First-principles data

In₂O₃ with an amorphous structure, In atom (bonded to 5 O at 2.09 to 2.28 Å), defect-free, quenched sample 1
functional: HSE06 on r2SCAN geometries
remark: such values missed their lab check, which had only other elements; a learned potential made the glass
C_Q(¹¹⁵In): 283 MHz

dissociation of adsorbed TiCl into adsorbed Ti and Cl on the Al-terminated γ-TiAl(110) surface
functional: harmonic transition-state theory on optB88-vdW//rev-vdW-DF2
remark: the same calculation in rev-vdW-DF2 missed its lab check on barriers
200 °C forward rate constant, log10(k/s⁻¹): 2.1
300 °C forward rate constant, log10(k/s⁻¹): 3.9
400 °C forward rate constant, log10(k/s⁻¹): 5.1
log10 kb (s⁻¹ per site, unit coverages) at 300 °C: 12.1

wurtzite GaN in P63mc, S on N's site next to interstitial H, charge 0, Cs symmetry, local vibrational mode: the highest of 3, mainly a stretch of Ga-H
functional: r2SCAN
fraction of the mode's kinetic energy localized on the defect's H atom: 0.98
angle of the mode eigenvector to the crystallographic c axis at the defect's hydrogen atom: 71 °

W substituting for one Al atom at a depth of 1.1 Å in Al-terminated Al₃Ti(110)
functional: RPBE on rescaled rev-vdW-DF2 geometries
remark: the same calculation in rev-vdW-DF2 missed its lab check on pure metals
reaction energy ΔE for host + W(s) → W-substituted host + Al(s): 0.90 eV
energy of segregation from the corresponding site 4.0 Å deep to this site (negative if favorable): -0.18 eV

bare W(110), reaction HfCl4 → HfCl3* + Cl* at a full inhibitor layer of 1-hexyne (bound by BuCCH → C6H9* + ½ H2; 5.4 per nm²), 1.48 nm² cell, gas at 10 Pa
functional: transition-state theory on rev-vdW-DF2//r2SCAN+rVV10
remark: not checked against measurements; from a constrained structure, not a true saddle; the inhibitors move aside, over an unknown barrier; the top may be a constrained point on the way into the layer; with estimated vibrations
Arrhenius Ea of the reaction from the adsorbed state at 250 °C: 2.28 eV
decadic logarithm of the rate coefficient in s⁻¹ for reaction out of the adsorbed state at 250 °C: -9.9
log₁₀ of the forward reaction rate per surface site (s⁻¹) at 250 °C, back reaction ignored: -19.8

the reaction Ru(dmbd)(CO)3(g) + 6 HCOOH(g) → Ru(s) + 15 CO(g) + 11 H2(g), dmbd: 2,3-dimethylbutadiene
functional: optB88-vdW//rev-vdW-DF2
remark: this method missed its lab check, putting depositions too far uphill
electronic energy of reaction: 17.17 eV
Gibbs reaction energy at 200 °C, all gases at 1 bar each: 1.70 eV
Gibbs reaction energy at 300 °C, all gases at 1 bar each: -0.90 eV
Gibbs reaction energy at 400 °C, all gases at 1 bar each: -3.52 eV

fluorinated (0001)-oriented alpha-phase Al₂O₃, fluorine areal density 15.3×10¹⁴ cm⁻², ligand transfer F* + SiCl2(CH3)2 → Cl* + SiFCl(CH3)2, which hands Cl to a top Al atom (originally bonded to 3 O and 3 F), 1.37 nm² cell
functional: ωB97M-V//r2SCAN+rVV10
remark: not checked against measurements; a surface atom is also pulled from its site
ΔE from separated reactants to adsorbed products, prior to desorption: 1.34 eV

O-doped Σ3 (112)[1-10] symmetric tilt grain boundary in bcc Mo, one solute atom per 0.73 nm²
functional: r2SCAN
remark: not checked against measurements
surface segregation energy from an interstitial site in bulk Mo, solute at its most stable site on either fracture surface (negative if bound): -4.12 eV

niobium trialuminide (Al₃Nb) in I4/mmm, #139, W at the Al position, the 2b Al site, D022 structure
functional: r2SCAN
remark: it's magnetic in only some functionals
defect relaxation volume (256-site supercell): 3.1 Å^3
d_min(defect–Nb): 2.74 Å
Bader charge of the W defect atom: -1.47 e
local magnetic moment of the W defect atom, positive when parallel to the cell's total moment: 0.40 Bohr magnetons

baddeleyite-type hafnium(IV) oxide, Al at the Hf position, charge +1, spin 1, about C1 symmetry, nucleus: Al with 6 O at 1.84 to 2.10 Å, part of the defect, 2.1 Å from the atom with the most spin
functional: HSE06
remark: a lower, rearranged state exists; the isotropic part lacks core polarization
²⁷Al isotropic hyperfine coupling constant: -7.74 MHz
²⁷Al dipolar hyperfine coupling b (A∥ = a_iso + 2b): 0.41 MHz

titanium disilicide (TiSi₂) in P6₂22, #180, shear displacement of 1/3[11-20] across the (0001) slip plane, between atomic planes 2.19 Å apart
functional: RPBE on r2SCAN geometries
remark: not checked against measurements
unstable SFE with both in-plane and out-of-plane relaxation: 1212 mJ/m²

amorphous SiO2 with 4.1 OH per nm², N atom (in a molecule with no bond to the surface; bonded to 2 C and Si; accepting an H bond from O; one of 2 alike) of intact adsorbed SiH(NMe2)3, coverage 0.69 per nm²
functional: PBEsol ΔSCF on r2SCAN+rVV10 geometries
remark: not checked against measurements; one small patch, and a learned potential made the glass; the surface is metastable, as it has a lower form
N 1s core-electron binding energy shift (ΔCEBE) from N attached to 2 C and one Si in gaseous (Me2N)3SiH: 0.58 eV

monoclinic (P21/c) Hf0.5Zr0.5O2 with Y on 6.25% of the cation sites and Ta on 6.25% of the cation sites, clamped to the polar phase's (001) plane at -2% biaxial strain, in its own lowest orientation, one quasi-random Hf14Zr14Y2Ta2O64 cell
functional: r2SCAN+rVV10
effective coordination number of Y: 6.7
mean bond length around Y: 2.225 Å
effective coordination number of Hf: 6.6
mean bond length around Hf: 2.109 Å
effective coordination number of Zr: 6.6
mean bond length around Zr: 2.122 Å

V5Si3 in I4/mcm, r2SCAN structure
functional: r2SCAN + Boltzmann transport with a constant mean free path
remark: not checked against measurements
transverse orbital magnetoresistance Δρ/ρ at Bλ = 100 T nm (averaged over three axes): 4.8 %
transverse orbital magnetoresistance Δρ/ρ at Bλ = 1000 T nm (averaged over three axes): 87 %
orbital Δρ∥/ρ0 averaged over three axes at Bℓ = 100 T·nm: 2.0 %
orbital Δρ∥/ρ0 averaged over three axes at Bℓ = 1000 T·nm: 28 %

a-InGaZnO (In:Ga:Zn = 1:2:1), O atom (of those within 4 Å) whose 1s level changes most at an O vacancy (charge 0)
functional: r2SCAN with half a core hole
remark: such values missed their lab check; a learned potential made the glass; some sites include a lasting rearrangement of the glass
O K-edge XAS leading-edge position at a cross section of 0.25 Mb, averaged across 16 absorbing sites, with 1 eV broadening and energies calibrated to the measured ZnO peak: 531.86 eV
16-site minimum of the O K-shell photoabsorption threshold Eth (0.25 Mb crossing, 1 eV smearing, calibrated to the experimental ZnO peak position): 530.49 eV
oxygen K-edge X-ray absorption threshold, highest of 16 sites, taken where the cross section reaches 0.25 Mb with 1 eV broadening and calibration against the measured peak of ZnO: 532.95 eV
O K-edge onset std. dev. (1σ, 16 sites): 0.66 eV
mean O K-edge leading-edge position at 0.25 Mb for the 4 sites with 2 Ga and 1 Zn in the first coordination shell (1 eV broadening, calibrated to the experimental ZnO peak position): 532.27 eV
arithmetic mean of the oxygen K-edge onsets of the 4 sites with bonds to 1 indium, 1 gallium and 1 zinc atoms (defined at 0.25 Mb, 1 eV spectral broadening, energy axis calibrated with the measured ZnO peak): 531.59 eV

x = 1.75 composition of a-SiOₓ modeled by Si₄₀O₇₀, one H2 molecule, at one cell's lowest site, centred 3.14 Å from the nearest atom of the undisturbed glass, closest contact H to O 2.94 Å
functional: r2SCAN+rVV10
remark: not checked against measurements; the glass is a bond-switching model
E(host + dissolved gas) − E(host) − E(free gas): -0.14 eV
ΔZPE of dissolution: 0.05 eV

free-standing (011) slab of monoclinic (P21/c) Hf₀.₅Zr₀.₅O₂ with 8 cation layers, Hf and Zr in alternate planes, with 5 H2O taken up on each face per 38 Å² cell
functional: r2SCAN on r2SCAN+rVV10 geometries
remark: not checked against measurements
E_form from bulk monoclinic P21/c and free molecular H₂O at 0 K: -233.4 meV per cation

pristine Rh(111), surface Rh atom (bonded to 9 Rh, and to Cl and Al of the adsorbate; 0.1 Å above the adsorbate-free surface's top heavy atom) beside the adsorbed product of the step AlCl3 → AlCl2* + Cl*, coverage 1.01 per nm²
functional: r2SCAN+rVV10
remark: the product may have lower forms
minimum Rh–Rh bond length: 2.65 Å
maximum bond distance r_max(Rh–Rh): 2.73 Å
rhodium–chlorine bond distance to the adsorbate: 2.46 Å
rhodium–aluminum bond distance to the adsorbate: 2.86 Å

a-Si₂N₂O with NH₂, OH and NH surface densities of 1.7, 3.4 and 3.4 nm⁻², reaction N-H* + PH3 → N-PH2* + H2, 1.18 nm² cell
functional: optB88-vdW//r2SCAN+rVV10
remark: not checked against measurements; its edge-sharing tetrahedra may be unusually reactive; one patch of a glass that a learned potential made; the slab has a lower form
ΔE, separated reactants → adsorbed products: 0.11 eV
reaction energy from the separated reactants to the separated products: 0.18 eV
byproduct desorption energy, E_des: 0.07 eV

wurtzite Al0.83Sc0.17N with La on 12.5% of the cation sites, stress-free, one quasi-random Al34Sc8La6N48 cell
functional: HSE06
vL along c at constant D: 8.22 km s⁻¹

parallel-stacked bilayer WS₂ in AbA AbA registry, under a vertical pressure of 0.5 GPa, sites lettered from the bottom, anions in capitals
functional: HSE06-D3(BJ) on r2SCAN+rVV10 geometries
remark: not checked against measurements; sensitive to the layer spacing, which this method didn't relax
relative stacking enthalpy (AbA BcB set to zero): 137.16 meV per unit cell

bare Cu(111) surface, reaction Ru(EtCp)2 → C14H17Ru* + H* (by C-H scission; Ru(EtCp)2 = bis(ethylcyclopentadienyl)ruthenium) at a full inhibitor layer of 1,3-dimethylimidazol-2-ylidene (bound by IMe → C5H7N2* + ½ H2; 3.4 per nm²), less one molecule per cell,, 1.48 nm² cell, gas at 10 Pa
functional: transition-state theory on rev-vdW-DF2//r2SCAN+rVV10
remark: not checked against measurements; an unconfirmed saddle; assumes that the H is carried off; with estimated vibrations
log10 of the net rate per site in s⁻¹ at 150 °C, ignoring competing reactions: -11.8
log10 of the net rate per site in s⁻¹ at 250 °C, ignoring competing reactions: -9.7
log10 of the net rate per site in s⁻¹ at 350 °C, ignoring competing reactions: -8.2

substitutional F at the O site in amorphous InGaZnO₄, at an O site originally bonded to Ga at 1.82 Å, Zn at 2.01 Å, In at 2.11 Å, Fermi level at the conduction band minimum, against ½F2 and ½O2
functional: HISS
remark: a learned potential made the glass; not checked against measurements; one site in one model
defect formation energy, q = +1: -0.34 eV

two-step (AB) thermal ALD of Ir on single-crystal Ir(111), A = IrCl₃, B = H₂O, doses: 10 Pa for 2 s then 100 Pa for 10 s, with 5 s purges
functional: a mean-field microkinetic model on r2SCAN+rVV10//rev-vdW-DF2 (worse than guessing on published processes)
remark: this model missed its lab check; no growth of Ir; that may be false, as this functional puts deposition too far uphill
net growth per cycle (GPC) of Ir at 100 °C: 0.00 atoms/nm²

Si-N cleavage reaction in the SiN_x wet etch by aqueous H₃PO₄ (model cluster Si(NH₂)(OH)₂-N(SiH₃)₂), 3 further explicit waters, etchant at 1 mol/L, associative path
functional: r2SCAN-D4/SMD//B3LYP-D4
remark: this method missed its lab check
Gibbs free energy of the reactant complex relative to the separated reactants at 25 °C: -19.3 kJ mol⁻¹
activation free energy from the separated reactants to the first transition state (Si–O bond formation) at 25 °C: -4.7 kJ mol⁻¹
Gibbs free energy of the first intermediate (adduct) relative to the separated reactants at 25 °C: -27.2 kJ mol⁻¹
Gibbs free energy of the second transition state (H transfer) relative to the separated reactants at 25 °C: 8.7 kJ mol⁻¹
Gibbs energy ΔG of the 2nd intermediate (addition complex) relative to the infinitely separated reactants at 25 °C: -11.2 kJ mol⁻¹
ΔG(TS3, Si–N cleavage) vs. separated reactants at 25 °C: -2.2 kJ mol⁻¹

otherwise hydrogen-covered Si₀.₇₅Ge₀.₂₅(001)-(2×1) surface, epitaxially strained to the Si lattice parameter (−1.0%), reaction SiHCl3(g) → SiHCl2* + Cl* (dissociative adsorption) at the two atoms of one dimer (bare Ge and bare Ge), 2.36 nm² cell
functional: HSE06-D3(BJ)//r2SCAN+rVV10 with a ωB97M-V cluster correction
remark: not checked against measurements; one random arrangement of the alloy
adsorption energy before reaction (negative if bound): -0.54 eV
reaction energy with the separated reactants as the zero of energy, to the product: -1.83 eV

amorphous Ga-Zn oxide (Ga:Zn = 5:1), O atom (bonded to 3 Ga; 2.81 Å from the defect) at an O vacancy holding one H (charge +1; as H on metal; the missing O was bonded to 3 Ga; nearest metals Ga at 1.8 Å, Ga at 2.0 Å, Ga at 2.0 Å, Zn at 3.2 Å and Ga at 3.4 Å)
functional: HSE06 on r2SCAN geometries
remark: such values missed their lab check; a learned potential made the glass; includes a lasting rearrangement of the glass
C_Q(¹⁷O): 5.38 MHz

gaseous Mo(PF3)2⁻, doublet, anion of: bis(trifluorophosphine)molybdenum
functional: ωB97X-D3(BJ)
Mo–P interatomic distance (central atom to ligand): 2.143 Å
P–Mo–P angle: 84 °

gaseous InO2, name: indium dioxide
functional: binary-encounter-Bethe (BEB) theory on Hartree-Fock orbitals with an ωB97M-V threshold
remark: not checked against measurements
kiz (Maxwellian, Te = 2 eV): 1.3e-16 m³/s
kiz (Maxwellian, Te = 3 eV): 1.1e-15 m³/s
kiz (Maxwellian, Te = 5 eV): 7.3e-15 m³/s
kiz (Maxwellian, Te = 10 eV): 3.9e-14 m³/s

gaseous MgMe(OH)⁺, doublet, cation of: hydroxo(methyl)magnesium
functional: ωB97X-D3(BJ)
zero-point vibrational energy: 1.207 eV
ω_min (harmonic): 48 cm-1
ω_max (harmonic): 4046 cm-1

gas-phase dissociation Me2NNH2 → NMe2 + NH2, parent molecule: 1,1-dimethylhydrazine
functional: CCSD(T)//ωB97X-D3(BJ)
remark: not checked against measurements
energy required to break the bond at T = 0 K: 2.58 eV

a-InGaZnO (In:Ga:Zn = 1:4:1), O atom (neighbours Ga at 1.83 Å (which has 4 O), Ga at 1.86 Å (3 O), In at 2.21 Å (6 O); 2.3 Å from the defect) at an O vacancy (charge 0; the missing O was bonded to 3 Ga; nearest metals Ga at 1.6 Å, Ga at 1.7 Å, Ga at 2.4 Å, Ga at 2.8 Å and Ga at 3.2 Å)
functional: HSE06 on r2SCAN geometries
remark: such values missed their lab check; a learned potential made the glass
C_Q(¹⁷O): 7.29 MHz
electric field gradient asymmetry parameter: 0.26